First-principles data

When the etch step *TiF2 + HCl(g) → *TiF2-Cl + H (on 1 F) (HCl splitting its H-Cl bond) on fluorinated anatase TiO2(101), with 5.2 terminal F and 5.2 bridging F per nm² (cell area 1.16 nm²) is calculated with rev-vdW-DF2//r²SCAN+rVV10 (remark: not checked against measurements; other bonds change too; the product isn't quite the equation's), the energy barrier for the reverse reaction is 0.78 eV.
When the reaction Si2H6(g) → Si2H5* + H* (dissociative adsorption) at two neighbouring rebonded atoms at a step's foot (bare Si and bare Si) on clean Si(001)-(2×1) with rebonded SB steps (4.73 nm² supercell) is calculated with rev-vdW-DF2//r²SCAN+rVV10 (remark: r2SCAN+rVV10 missed its lab check on barriers; a structure isn't fully relaxed; its electronic state is in doubt; the steps were kept buckled, though a level form with spins is lower in some methods), the activation energy for the back reaction is 1.81 eV.
When a near-interface trivalent carbon defect (C in place of a top-layer Si, bound to three C) in model 4 of the polar-face SiO₂/4H-SiC stack (0.9 Å into the 4H-SiC from interface 1, the Si face, (0001), of 4H-SiC against SiO2, total charge +1, reaction: C-H + H in a bond of the channel → bare C + H2) is calculated with HISS (remark: one path at one site in one model; the bonds that change differ from those named; the same calculation in HSE06 missed its lab check), the barrier height for the reverse reaction is 0.78 eV.
We ran HSE06-D3(BJ)//r²SCAN+rVV10 with a CCSD(T) cluster correction on the etch step (*O)3Zr(OH) + HF(g) + H2O(g) → (*O)3ZrF + H2O(g) + H2O(g) (HF replacing OH, with H2O as the proton's relay; Zr in place of the reacting Si atom) on α-cristobalite SiO2(101) with 4.9 single silanols per nm² (1.63 nm² cell) (remark: r2SCAN+rVV10 missed its lab check on barriers; a barrierless path may exist; a higher saddle may lie on the way; the saddle covers only a later part of the step; the saddle covers only part of the step; the saddle may be that of another motion) and found that its reverse activation energy relative to the adsorbed products is 0.03 eV.
When an O vacancy near the interface of HfO2/SiO2 on Si(001) (2.6 Å into the amorphous SiO2 from interface 1, the upper (001) face of Si against SiO2, total charge 0, reaction: among the atoms of Si-Si + HF, a step that breaks F-H and forms Hf-O, O-Hf, Si-H and Si-F) is calculated with r²SCAN+rVV10 (remark: one path at one site in one model; a more direct path may be much lower; not checked against measurements), the barrier height for the reverse reaction is 4.40 eV.
When an intact Si–O bond close to the interface between amorphous SiO₂ and the amorphous InGaZnO₄ beneath it (model 2) (2.1 Å into the amorphous SiO2 from interface 1, total charge 0, reaction: Si-O + H2 → Si-H + H-O) is calculated with HSE (remark: one path at one site in one model; may include a change elsewhere in the stack; not checked against measurements), the barrier height for the reverse reaction is 0.93 eV.
When an O vacancy near the interface of amorphous Al2O3 on amorphous InGaZn4O7 (6.7 Å into the amorphous InGaZn4O7 from interface 2, total charge +1, reaction: H in the O vacancy → the vacancy + H on a nearby anion) is calculated with HSE (remark: one path at one site in one model; the products have a lower arrangement; not checked against measurements), the barrier height for the reverse reaction is 1.69 eV and the energy difference between final and initial states, E_f − E_i is -0.25 eV.
When the etch step *In + *OH + HF(g) + HF(g) → *In-F + HF(g) + H2O(g) (HF turning OH into H2O, with a second HF as the proton's relay, with its F going to In) on amorphous InGaZnO4 with 6.9 OH per nm² (1.16 nm² cell) is calculated with ωB97M-V//r²SCAN+rVV10 (remark: not checked against measurements; a higher saddle may lie on the way; one patch of a glass that a learned potential made; the saddle covers only a later part of the step; the saddle covers only part of the step; the surface is metastable, as it has a lower form), the reverse activation energy from the adsorbed products is 0.12 eV.
When a regular O atom near the interface of amorphous Al2O3 on β-Ga2O3(-201) (2.6 Å into the amorphous Al2O3 from interface 2, total charge +1, reaction: O-H → H on another O, sought towards the channel's middle) is calculated with HSE (remark: one path at one site in one model; the products have a lower arrangement; not checked against measurements), the barrier height for the reverse reaction is 0.73 eV and the energy difference between final and initial states, E_f − E_i is -0.52 eV.
When an O vacancy near the interface of amorphous Al2O3 on amorphous InGaZnO4 (6.6 Å into the amorphous InGaZnO4 from interface 2, total charge +2, reaction: H in the O vacancy + H on a nearby anion → the vacancy + H2) is calculated with HSE (remark: one path at one site in one model; not checked against measurements), the barrier height for the reverse reaction is 0.68 eV.
We ran HISS on a regular In–O linkage near the interface of an amorphous Al₂O₃ film on a bixbyite In₂O₃(001) surface (0.3 Å into the amorphous Al2O3 from interface 1, total charge 0, reaction: In-O + H2 → In-H + H-O) (remark: one path at one site in one model; the bonds that change differ from those named; the products have a lower arrangement; not checked against measurements) and found that its barrier height for the reverse reaction is 0.78 eV and its energy difference between final and initial states, E_f − E_i is -0.47 eV.
When the etch step (*N)2(*NH)SiF + PF5(g) → (*N)2SiF2···*NH(PF4) (PF5 adding across the Si-N back bond (to *NH)) on (0001) face of beta-Si₃N₄ carrying 6.0 NH₂ and 6.0 NH groups per square nanometer (cell area 1.50 nm²) is calculated with rev-vdW-DF2//r²SCAN+rVV10 (remark: r2SCAN+rVV10 missed its lab check on barriers; a higher saddle may lie on the way; other bonds change too; the saddle covers only a later part of the step; the saddle covers only part of the step), the energy barrier for the reverse reaction is 0.13 eV.
We ran RPBE on V_O near the a-Al₂O₃/a-InGa₃Zn₂O₈ interface (1.2 Å into the amorphous Al2O3 from interface 1, total charge 0, reaction: the O vacancy + H2 → 2 H on its cations) (remark: one path at one site in one model; the products have a lower arrangement; not checked against measurements) and found that its barrier height for the reverse reaction is 0.67 eV and its energy difference between final and initial states, E_f − E_i is -0.08 eV.
When the reaction H* + H* → H2(g) (recombinative desorption) at two neighbouring top atoms (Si-H and Si-H) on hydrogen-covered 4H-SiC(0001) (0.98 nm² supercell) is calculated with ωB97M-V//r²SCAN+rVV10 (remark: r2SCAN+rVV10 missed its lab check on barriers; a spin crossing wasn't calculated; a structure isn't fully relaxed; its electronic state is in doubt), the reverse activation energy from the adsorbed products is 0.03 eV.
When V_O near the a-HfO₂/a-In₂O₃ interface (2.4 Å into the amorphous In2O3 from interface 1, total charge 0, reaction: the O vacancy + H2 → 2 H on its cations) is calculated with r²SCAN (remark: one path at one site in one model; a route with other bond changes is lower; may include a change elsewhere in the stack; not checked against measurements), the barrier height for the reverse reaction is 0.98 eV.
When a threefold-coordinated Ga with a dangling bond, bonded to two As and one O, near the interface of Al₂O₃ on the Ga-terminated GaAs(001) surface (0.5 Å into the GaAs from interface 2, the lower cation-terminated (001) face of GaAs against Al2O3, total charge +1, reaction: Ga-H + H in a bond of the channel → bare Ga + H2) is calculated with HISS (remark: one path at one site in one model; the bonds that change differ from those named; not checked against measurements), the barrier height for the reverse reaction is 1.26 eV.
We ran HISS on V_O near the a-HfO₂/a-InGaZn₄O₇ interface (2.9 Å into the amorphous InGaZn4O7 from interface 2, total charge 0, reaction: the O vacancy + H2 → 2 H on its cations) (remark: one path at one site in one model; not checked against measurements) and found that its barrier height for the reverse reaction is 1.75 eV.
We ran r²SCAN on a regular Al-O bond near the interface of amorphous Al2O3 on amorphous In3GaZn2O8 (2.8 Å into the amorphous Al2O3 from interface 2, total charge 0, reaction: Al-O + H2 → Al-H + H-O) (remark: one path at one site in one model; the products have a lower arrangement; not checked against measurements) and found that its barrier height for the reverse reaction is 0.06 eV and its energy difference between final and initial states, E_f − E_i is 0.53 eV.
When the reaction Ge2H6(g) → GeH3* + GeH3* (dissociative adsorption) at two bonded surface atoms (bare Ge and bare Ge) on H-terminated Si(110) except at the reaction site (1.25 nm² supercell) is calculated with HSE06-D3(BJ)//r²SCAN+rVV10 (remark: r2SCAN+rVV10 missed its lab check on barriers; other bonds change too; the product isn't quite the equation's), the activation energy for the back reaction is 0.91 eV.
We ran RPBE//r²SCAN+rVV10 on the etch step *OH + *OH → *O + H2O(g) (H2O forming from OH and a neighbouring OH; once the site has reacted with 2 HCl) on unpassivated MgO(100) surface (cell area 1.41 nm²) (remark: not checked against measurements; a higher saddle may lie on the way; the initial surface may have a lower form; the saddle covers only a later part of the step; the saddle covers only part of the step) and found that its reverse activation energy relative to the adsorbed products is 0.48 eV.
When an O vacancy near the interface of amorphous HfO2 on amorphous In3GaZn2O8 (0.0 Å into the amorphous HfO2 from interface 2, total charge +2, reaction: H in the O vacancy + H on a nearby anion → the vacancy + H2) is calculated with r²SCAN (remark: one path at one site in one model; not checked against measurements), the barrier height for the reverse reaction is 0.16 eV.
We ran HISS on a regular Ge-O bond near the interface of GeO2 on Ge(001) (1.4 Å into the amorphous GeO2 from interface 1, total charge 0, reaction: Ge-O + HF → Ge-F + H-O) (remark: one path at one site in one model; may include a change elsewhere in the stack; not checked against measurements) and found that its barrier height for the reverse reaction is 0.72 eV.
We ran r²SCAN on a regular Si-O bond near the interface of SiO2 on Si(001) (0.7 Å into the amorphous SiO2 from interface 1, total charge 0, reaction: among the atoms of Si-O + H2O, a step that breaks O-H and forms Si-O and O-H) (remark: one path at one site in one model; a more direct path may be much lower; not checked against measurements) and found that its barrier height for the reverse reaction is 0.36 eV.
When an O vacancy near the interface of Si4O5N2 on Si(001) (0.3 Å into the amorphous Si4O5N2 from interface 1, total charge 0, reaction: Si-Si + NH3 → Si-NH2 + H-Si) is calculated with HSE (remark: one path at one site in one model; an end point may not be fully relaxed; more than one step, with one saddle converged; not checked against measurements), the barrier height for the reverse reaction is 2.81 eV.
We ran rev-vdW-DF2//r²SCAN+rVV10 on the etch step *MoO2 + *Cl → MoO2Cl(g) (the Mo is an adatom, and takes Cl from the terrace) on Mo(110) whose terrace holds 5.4 Cl atoms per nm² (1.12 nm² supercell) (remark: not checked against measurements; a lower path may exist; the product is barely a minimum) and found that its reverse activation energy from the adsorbed products is 0.02 eV.
When V_O near the orthorhombic Hf₀.₅Zr₀.₅O₂(100)/amorphous SiO₂ interface (1.8 Å into the orthorhombic Hf0.5Zr0.5O2 from interface 2, total charge +1, reaction: H in the O vacancy → the vacancy + H on a nearby anion) is calculated with HSE (remark: one path at one site in one model; an end point may not be fully relaxed; may include a change elsewhere in the stack; not checked against measurements), the barrier height for the reverse reaction is 0.98 eV.
We ran HSE06-D3(BJ)//r²SCAN+rVV10 on the reaction O-H* + Mo(NtBu)2(NMe2)2 → O-Mo(NtBu)2(NMe2)* + HNMe2 (first ligand exchange) on OH-terminated α-Al₂O₃(0001) with a bridging-OH coverage of 15.3 per nm² (1.37 nm² supercell) (remark: r2SCAN+rVV10 missed its lab check on barriers; other bonds change too) and found that its reverse activation energy from the adsorbed products is 0.40 eV.
We ran HSE on V_O near the orthorhombic HfO₂(100)/amorphous SiO₂ interface (0.7 Å into the orthorhombic HfO2 from interface 1, total charge 0, reaction: among the atoms of the O vacancy + H2, a step that breaks O-Si and forms Hf-O and Hf-H) (remark: one path at one site in one model; a more direct path may be much lower; a doubtful saddle; no saddle lies above both ends; not checked against measurements) and found that its barrier height for the reverse reaction is 1.16 eV.
When a near-interface Si dangling bond with one Ge and two Si back-bonds under HfO₂/SiO₂ on Si-strained Si₀.₇₅Ge₀.₂₅(001) (0.4 Å into the Si0.75Ge0.25 from interface 1, the upper (001) face of Si0.75Ge0.25 against SiO2, total charge 0, reaction: Si-H → bare Si + H in a nearby bond) is calculated with HISS (remark: one path at one site in one model; the products have a lower arrangement; the same calculation in HSE06 missed its lab check), the barrier height for the reverse reaction is 0.76 eV and the energy difference between final and initial states, E_f − E_i is 2.06 eV.
We ran RPBE//r²SCAN+rVV10 on the etch step *InF4 + *O + HF(g) + HF(g) → *InF4-F + *O-H + HF(g) (HF splitting its H-F bond over InF4 and O, with a second HF as the proton's relay) on F-covered bixbyite In₂O₃(111) with 10.1 F atoms per nm² (1.78 nm² supercell) (remark: not checked against measurements; a barrierless path may exist; a higher saddle may lie on the way; the saddle covers only a later part of the step; the saddle covers only part of the step; the saddle may be that of another motion; the surface has many forms, and lower ones may exist) and found that its reverse activation energy from the adsorbed products is 0.53 eV.
We ran RPBE on an In dangling bond (backed by two As and one O) near the interface of Al2O3 on In-terminated InAs(001) (0.7 Å into the InAs from interface 2, the lower cation-terminated (001) face of InAs against Al2O3, total charge 0, reaction: In• + H2 → In-H + H) (remark: one path at one site in one model; the released atom ends up bonded, not free; not checked against measurements) and found that its barrier height for the reverse reaction is 0.08 eV.
When the ligand transfer F* + HCl → Cl* + HF, which hands Cl to a top Sc atom (originally bonded to 5 F) on ScF3(100) at its fivefold site (1.62 nm² cell) is calculated with r²SCAN+rVV10 (remark: this method missed its lab check on barriers; a barrierless path may exist; a higher saddle may lie on the way; a lower path may exist; the saddle covers only a later part of the step; the saddle covers only part of the step; the saddle may be that of another motion), the reverse activation energy from the adsorbed products is 0.25 eV.